Computed values

When the formation of the BCl2⁺/NSi2H6⁻ ion pair in electron collisions with free BCl2(NSi2H6) molecules is calculated with PBE0-D3(BJ)//ωB97X-D3(BJ) (remark: not checked against measurements), the thermodynamic energy threshold E_thr at 0 K is 10.25 eV.